Simulation summary

Formula; Space group; Theory; Optical absorption per unit volume of a small spherical particle in water between 400 and 700 nm [μm²/μm³]; Optical absorption per unit volume of a small spherical particle in water between 700 and 1350 nm [μm²/μm³]
ordered Ni2Sb0.5As0.5; Imma, #74; r²SCAN; 18; 5.1